Computed values

L12 Pd3Fe(111) slab, film thickness 9.0 Å by PBE → work function Φ 4.96 eV
Zn2CdHgSe4 [P-42m] by PET-OMAD-S+D3(BJ) (machine-learned potential) → mean atomic volume 24.4 Å³/atom
GaAl4As5 [Imm2, #44] by PBE+D3 → mean atomic volume 23.3 Å³/atom
Ru3Cu [P-6m2, #187], silver-for-copper substitution, Ag doping level: 25% by PBE → electronic density of states near the Fermi level (within about 0.4 eV) 0.786 states/eV per atom
In2GaAl2P5 [Cm, #8] by PET-OMAD-S (machine-learned potential) → mean atomic volume 22.2 Å³/atom
trigonal Te [P3121], (10-11) surface, 9.5 Å film by MACE-MPA-0 (machine-learned potential) (remark: doubtful) → surface energy 0.13 J m⁻²
Si4Ge3Sn [P3m1, #156], bismuth-for-tin substitution, substitution level 1/4 by LDA (remark: doubtful: it includes the strain energy of another functional's geometry) → energy of substitution 0.91 eV
CuPt-ordered AlGaAs2 [R3m, #160] by RPBE+D3 → calculated band gap Eg 0.98 eV
TlPb(11-20) slab [R-3m, #166], film thickness 5.1 Å by AM05 → electronic density of states near the Fermi level (within about 0.2 eV) 0.536 states/eV per atom
HfTiS3Se [P3m1], neutral Se vacancy, 24-atom cell by PBE+D3(BJ) → average outward displacement of the defect's nearest neighbors 0.023 Å, maximum host-atom displacement 0.023 Å
PtNiSi2 [Pm, #6], neutral silicon vacancy (next to 2 Ni, 4 Pt and 4 Si), 24-site supercell, all Δμ = 0 relative to the elemental phases by PBEsol → formation energy 1.02 eV
SnGe4C [P3m1] by PBE → electronic density of states near the Fermi level (within about 0.2 eV) 0.173 states/eV per atom, G_VRH 33.37 GPa, VRH Young's modulus 84.98 GPa, c11 96.89 GPa, c12 43.04 GPa, c13 35.52 GPa